Computed values

We ran r2SCAN on r2SCAN+rVV10 geometries on intact adsorbed aniline on hydroxylated (0001) slab of hexagonal La2O3 (OH coverage: 10.0 nm⁻²) (adsorption density 0.83 nm⁻²) (remark: one of several forms of this termination; the surface is metastable, as it has a lower form; a bond of the surface opens) and found that its adsorption-induced vacuum level shift ΔE_vac (relative to the surface without adsorbate) is 0.08 eV.
When a Ta atom (bonded to 5 F, and to O of the surface) of intact adsorbed TaF5 on (111) surface of iridium with 25% of its fcc hollows occupied by oxygen in a 2×2 superstructure (adsorption density 0.98 nm⁻²) is calculated with RPBE ΔSCF on r2SCAN+rVV10 geometries (remark: its lab check passed, but had no case like this; its calibration, in a metal, may not carry over; a bond of the surface opens; less sure for a transition metal in a compound), the binding energy of the Ta 4f7/2 photoemission line (zero at the Fermi level, calibrated using one measured line) is 25.31 eV.
We ran RPBE on r2SCAN geometries on the recoil ejection of Cl from the surface of Mo(110), with half a layer of O in threefold hollows (2×1), then modified (added Cl: 7.2 per nm²) (topmost Cl, bonded to 3 Mo atoms of the slab, initial velocity along the outward normal, 1.12 nm² supercell, T = 0 K) (remark: the same calculation in r2SCAN missed its lab check on differences between elements' cohesive energies) and found that its energy cost of removing a neutral chlorine atom with all atomic positions fixed is 2.45 eV.
When a Ga atom (in C4H10Ga; bonded to 2 C, and to 2 N and Al of the surface) of reacted GaEt3 (split into C4H10Ga (on Al and N) and C2H5 (on Al)) on clean AlN(10-10) (adsorption density 1.08 nm⁻²) is calculated with PBEsol ΔSCF on r2SCAN+rVV10 geometries (remark: its lab check passed, but had no case like this; its calibration, in a metal, may not carry over; other products may be lower), the BE(Ga 2p3/2) relative to E_vac of the surface prior to adsorption (single-line experimental calibration) is 1121.98 eV.
We ran r2SCAN+rVV10 on one Ar atom in non-crystalline WO3 (saddle point at a single cell's diffusion bottleneck, whose center is 3.4 Å from the closest atom of the guest-free glass, closest contact d(Ar–O) = 3.40 Å) (remark: a learned potential made the glass; its cells are open ones, with large voids; one of the path's saddles is unconfirmed, so the barrier may be too low) and found that its atoms-in-molecules (AIM) charge on argon is 0.00 e, its displacement of the most displaced atom of the amorphous host is 0.07 angstrom and its deformation energy of the glass is 0.00 eV.
We ran HSE06-D3(BJ)//r2SCAN+rVV10 on the etch step (*Si)2(*SiH)SiH + H(g) → (*Si)2SiH2 + *SiH• (H• breaking the Si-Si dimer bond; biaxially strained by +2%) on Si(100)-(2×1), with one H on each dimer atom (1.23 nm² cell) (remark: not checked against measurements) and found that its product energy minus the sum of the isolated reactant energies is -1.28 eV.
When the reaction Si-O + H2 → Si-H + H-O of one molecule with one Si-O bond in densified amorphous SiO2 (at one 1.61 Å bond picked as typical, with the attacked Si bonded to 4 O, and the leaving O to 2 Si at an angle of 142° to the bond, in the product) is calculated with r2SCAN+rVV10 (remark: the glass is a bond-switching model), the Bader atomic charge Q of the attacked silicon centre is 3.12 e, the q_Bader(leaving O) is -1.47 e, the AIM charge on the attacking hydrogen atom from the reactant molecule is -0.65 e and the Bader charge of the transferred hydrogen is 0.66 e.
We ran RPBE on Si at the Σ19 (331)[1-10] symmetric tilt grain boundary in fcc Cu (0.9 solute atoms per nm²) (remark: the same calculation in r2SCAN missed its lab check) and found that its impurity segregation energy at its preferred segregation site, relative to its preferred site in bulk copper (negative if bound) is -0.19 eV.
We ran HSE06 on the C_O-Cl_O associate in α-Al2O3 (most stable geometry for each charge state) (remark: not checked against measurements) and found that its formation energy change ΔE_form at the VBM for defect charge +1 and a -1.5% hydrostatic change in cell volume is 391 meV, its formation energy change ΔE_form at the VBM for defect charge +1 and a +1.5% hydrostatic change in cell volume is -386 meV, its change in defect formation energy at -2% biaxial strain in the (001) plane for charge state +1, with the Fermi level at the VBM is 972 meV, its change in defect formation energy at +2% biaxial strain in the (001) plane for charge state +1, with the Fermi level at the VBM is -742 meV, its strain-induced shift in formation energy for the lowest-energy defect orientation, uniaxial stress along [100], -1% strain, q = +1, EF = E_VBM is 144 meV and its strain-induced shift in formation energy for the lowest-energy defect orientation, uniaxial stress along [100], +1% strain, q = +1, EF = E_VBM is -149 meV.
We ran LDA on polar orthorhombic Hf0.75Zr0.25O2 (space group 29) with cation-site Mg at 3.12% and compensating O vacancies on 1.56% of the O sublattice (no applied stress, one quasirandom Hf23Zr8MgO63 supercell, single-domain homogeneous reversal by way of the T phase (P4_2/nmc)) (remark: the same calculation in r2SCAN+rVV10 missed its lab check; real films switch at far lower fields) and found that its Ec,int from the path's maximum slope, forward direction is 13.1 MV/cm and its backward intrinsic coercive field (maximum-slope estimate from the switching path) is 12.0 MV/cm.
When Zn_Ti in rutile TiO2 in P42/mnm (overall spin moment 1 μB when the defect charge is -1, 0 μB when it is -2) is calculated with DD-r2SCAN + one-dimensional multiphonon theory with HSE06 coupling (remark: one charge is never the lowest (negative U); depends on the cell's size; the host also self-traps holes; from an extrapolated curve; other routes probably dominate; such values missed their lab check badly, and real capture can be far faster), the σp(T = 300 K) for direct multiphonon capture of a hole at a defect of charge -2 is 4.2e-16 cm².
We ran r2SCAN on an In atom (bonded to 5 O; 2.44 Å from the defect) at interstitial H (charge +1; as a hydroxyl; nearest metals In at 2.4 Å, In at 2.6 Å, Zn at 2.8 Å, In at 2.8 Å and In at 2.8 Å) in amorphous In-Zn oxide (In:Zn = 5:1) (remark: not checked against measurements; a learned potential made the glass; without the cell's charged background, about 0.2 eV higher per unit of positive charge; with the core hole its sign may differ) and found that its initial-state In 1s core-level binding energy shift relative to the In average in the defect-free film is -0.08 eV and its initial-state chemical shift of the In 1s XPS binding energy from the same atom's defect-free value is 0.35 eV.
We ran DD-r2SCAN on the S_O-H_i associate in m-HfO2 (most stable geometry for each charge state) (remark: not checked against measurements) and found that its lowest diagonal component of the elastic dipole tensor in its principal axes, for charge state +3 and a Fermi level at the valence band edge (positive if it swells the crystal) is 5.7 eV, its intermediate principal value of the elastic dipole tensor (positive = expansive) for charge state +3, Fermi level at the VBM is 13.8 eV and its highest elastic dipole principal value for the defect with charge +3, Fermi level at the top of the valence band (expansion positive) is 23.7 eV.
When the reaction Si-C + CH3OH → Si-OCH3 + H-C of one molecule with one Si-C bond in amorphous SiBCN with 8 at.% H (Si28B24N54C8H10 model) (at one 1.77 Å bond picked for a low product, with the attacked Si bonded to 2 N and 1 C, and the leaving C to 1 B and 2 Si at angles of 110° and 117° to the bond) is calculated with PBE0-D3(BJ) on r2SCAN+rVV10 geometries (remark: the glass is a bond-switching model; this glass's gap and easiest reactions may be those of defects), the calculated band gap Eg at Γ of the pristine host (no molecule present) is 4.09 eV.
We ran ωB97M-V//ωB97X-D3(BJ) on the gas-phase protolysis WO(OH)3Cl + H2O → WO(OH)4 + HCl and found that its Eckart transmission coefficient for the highest-energy transition state at 100 °C is 1, its Eckart transmission coefficient for the highest-energy transition state at 200 °C is 1, its Eckart transmission coefficient for the highest-energy transition state at 300 °C is 1 and its Eckart transmission coefficient for the highest-energy transition state at 400 °C is 1.
When an O atom (neighbours Ga at 1.83 Å (which has 5 O), Ga at 1.90 Å (4 O), Zn at 1.99 Å (4 O); 1.79 Å from the defect) at an O vacancy with one H 3.9 Å away (charge -1; as H on metal; the missing O was bonded to 2 Ga and 2 Zn; the metals nearest to the vacant site are Ga at 1.4 Å, Ga at 1.7 Å, Ga at 2.1 Å, Ga at 3.0 Å and Ga at 3.6 Å) in amorphous Ga-Zn oxide (Ga:Zn = 5:1) is calculated with r2SCAN ΔSCF (remark: not checked against measurements; a learned potential made the glass; metals trap two of the electrons; without the cell's charged background, about 0.2 eV higher per unit of positive charge), the O 1s core-level binding energy shift relative to the O average in the defect-free film is -1.13 eV.
We ran rev-vdW-DF2//r2SCAN+rVV10 on the reaction O(surface) + H2S(g) → S(surface) + H2O(g) on bixbyite Y2O3(111), initially bare, in which S has replaced 4.6 O nm⁻² (periodic surface cell, 1.94 nm² in area) (remark: not checked against measurements; a rebuilt layer, which a real surface needn't reach) and found that its avg. reaction energy, zero to current coverage is 0.13 eV and its ΔEr averaged over the coverage interval starting at 3.1 nm⁻² and ending at this coverage is 0.31 eV.
When the Mg_B-H_i associate in BN in F-43m (most stable geometry for each charge state) is calculated with r2SCAN (remark: not checked against measurements), the ΔV_rel (q = +1, EF = EV) is 12.4 Å3, the V_rel (q = +1, EF = CBM) is 13.0 Å3, the minimum dE_f/dε over defect orientations for biaxial tensile strain in the (001) plane, q = +1, EF at the VBM is -504 meV/%, the largest (most positive) strain derivative of the formation energy among defect orientations, (001) biaxial tension, charge state +1, Fermi level at the valence band maximum is -465 meV/%, the minimum ∂E_form/∂ε over orientations, uniaxial tension along [110] with lateral relaxation, charge state +1, Fermi level at Ev is -280 meV/% and the max. dE_f/dε over orientations (uniaxial stress ∥ [110], tensile ε > 0, q = +1, EF = E_VBM) is -227 meV/%.
We ran PBE0-D3(BJ)/SMD//B3LYP-D4 with no outer waters on the aqueous equilibrium [Ti(PO4)(OH)3(H2O)]²⁻ + H3PO4 ⇌ [Ti(HPO4)2(OH)2(H2O)]²⁻ + H2O (ligand, in any protonation state: phosphate) (remark: not checked against measurements, and ωB97M-V/SMD's mean absolute error on binding constants is 9.3 log units) and found that its decimal logarithm of the equilibrium constant K at 25 °C is 14.2.
We ran transition-state theory on PBEsol on a single adatom of Mn at a step of type A (square microfacet) on Rh(111) (remark: the same calculation in r2SCAN+rVV10 missed its lab check on barriers; the prefactor is assumed, and may be tenfold off) and found that its rate constant k(25 °C) per path for descent of the step by the exchange mechanism is 92 s⁻¹, its rate constant k(100 °C) per path for descent of the step by the exchange mechanism is 11000 s⁻¹, its rate constant k(250 °C) per path for descent of the step by the exchange mechanism is 2.7e+06 s⁻¹ and its rate constant k(400 °C) per path for descent of the step by the exchange mechanism is 5.6e+07 s⁻¹.
When Zr_C in C in Fd-3m (most stable geometry for each charge state) is calculated with DD-r2SCAN, the lowest diagonal component of the elastic dipole tensor in its principal axes, for charge state +1 and a Fermi level at the valence band edge (positive if it swells the crystal) is 27.0 eV, the intermediate principal value of the elastic dipole tensor (positive = expansive) for charge state +1, Fermi level at the VBM is 48.9 eV and the highest elastic dipole principal value for the defect with charge +1, Fermi level at the top of the valence band (expansion positive) is 64.0 eV.
We ran r2SCAN on polar orthorhombic HfO2 (space group 29) with cation-site Sc at 6.25% and compensating O vacancies on 1.56% of the O sublattice (Hf30Sc2O63 SQS supercell, one configuration, matched to the polar phase's (001) plane at 0% biaxial strain, own lowest-energy orientation) (remark: not checked against measurements) and found that its calculated electronic band gap (counting any defect levels) is 3.99 eV.
When P on Si's site next to P on Si's site in Si2N2O in Cmc21 (charge +1, spin 1/2, about C1 symmetry, nucleus: N with 1 P at 1.66 Å and 2 Si at 1.75 to 1.76 Å, 4.69 Å from the atom with the most spin) is calculated with r2SCAN on HSE06 geometries (remark: this charge is never the stable one; in a test radical the isotropic part was over 25% off the all-electron value), the ¹⁴N Fermi contact hyperfine constant is 5.57 MHz and the ¹⁴N anisotropic hyperfine constant b (A∥ = a + 2b) is 1.40 MHz.
We ran PBEsol + non-self-consistent spin-orbit coupling on rescaled r2SCAN geometries on an unsupported Ø 0.96 nm nanowire with [110] axial orientation, made of RuSi in Pm-3m (24-atom Ru12Si12 repeat unit, axial transport at 300 K) (remark: not checked against measurements) and found that its ballistic conductance Gb is 6.97 G₀, its specific ballistic conductance Gb/A is 0.751 ×10¹⁵ S/m², its area-normalized ballistic conductance relative to bulk is 1.74 and its conductivity normalised by its bulk value at the same constant τ is 0.921.